UPTe (I4/mmm, #139), P_Te (q = 0) defect, 30-atom supercell, elemental reference states by rVV10 (remark: doubtful: it includes the strain energy of another functional's geometry) -> defect formation energy 0.3 eV
CaMg2Al2N4 (Cm, #8), V_Mg (q = 0) defect (3-fold site), 27 atoms/cell by PBEsol+SOC -> net spin magnetic moment per cell 2 μB, maximum local spin moment 0.350 μB, largest orbital moment magnitude on any atom 0.001 μB
Zr4InGe (P4/mcc, #124), V_Ge (q = 0) defect, 24 atoms/cell by DFT (r2SCAN) -> electronic DOS in a window of about ±0.4 eV centered on the Fermi energy 0.885 states/eV per atom
MgScCu2Ga2 (P-3m1, #164) by PET-OMat-S (machine-learned potential) -> volume 16 Å3/atom
CuZnGaSe3 (Cm, #8), (0 1 0) face, 5.9 Å thin film by hybrid DFT (HSE06) -> EA 3.8 eV
Fe2PtPd (P2/m, #10) by hybrid DFT (HSE06) (remark: doubtful: the cells may be in different spin or electronic states, so their differences needn't come from the stated change) -> electronic DOS in a window of about ±0.4 eV centered on the Fermi energy 0.329 states/eV per atom, spin polarization near the Fermi level -46.58 %, maximum local spin moment 3.616 μB
V8Rh (I4/mmm, #139), Rh_V (q = 0) defect (next to 8 V), 27 atoms/cell by vdW-DF3-opt2 -> electronic DOS in a window of about ±0.4 eV centered on the Fermi energy 1.009 states/eV per atom
Mg3NiO4 (Pm-3m, #221), Fe_Ni defect, 1 in every 8 substituted by hybrid DFT (HSE06) (remark: doubtful) -> calculated maximum gap around the Fermi energy 2.816 eV
PdAl2 (Fm-3m, #225), Hg_Al defect, 1 in every 32 substituted by SOGGA (remark: doubtful) -> substitution energy 1.1 eV
Au5Ag4Zn4 (I4/m, #87), (1 1 0) face, 14.2 Å thin film by DFT (r2SCAN) -> surface energy 1.0 J/m2
HfSnSe2Te2 (P3m1, #156), Br_Te defect (next to 3 Hf), 1 in every 8 substituted by r2SCAN+D3(BJ) -> electronic DOS in a window of about ±0.4 eV centered on the Fermi energy 0.292 states/eV per atom
Sc2Cr2CSi2 (C2/m, #12), Si_C (q = 0) defect, 28 atoms/cell by DFT (r2SCAN) -> maximum host-atom displacement 0.265 Å